With HSE06, we obtain for HfZrSn (I4mm) (cell parameters taken from HfNbSn) a density of states within about 0.2 eV of the Fermi level of 0.332 states/eV per atom and a mean Fermi velocity of 3.704 10⁵ m/s. With r²SCAN+rVV10, we obtain for CuInBi (P63mc) (on the lattice of AuInBi) a density of states within about 0.2 eV of the Fermi level of 0.488 states/eV per atom.